r2SCAN+rVV10 with HSE06 band edges run on zinc-blende CdTe in F-43m, interstitial Te finished: number of unpaired electrons per defect of charge +1 = 1, number of unpaired electrons per defect of charge 0 = 0.00
hybrid DFT (HSE06) run on CsSmSiS4 in P212121, silicon-site phosphorus (remark: 4f levels left out) finished: ε(+/-) − Ev = 2.78 eV, Ec − ε(+/-) = 1.04 eV
hybrid DFT (HSE06) run on c-BAs, antisite arsenic on the boron sublattice adjacent to antisite arsenic on the boron sublattice finished: binding energy for Fermi level at the valence band maximum (positive if bound) = -1.60 eV, binding energy for Fermi level in the middle of the gap (positive if bound) = -0.11 eV, binding energy for Fermi level at the conduction band minimum (positive if bound) = 0.57 eV, binding energy for neutral defects (positive if bound) = 0.57 eV
DFT (r2SCAN) run on chalcopyrite AgGaS2 in I-42d, (110) surface, S-terminated, with AgGa beneath finished: specific surface energy = 0.5 J m⁻²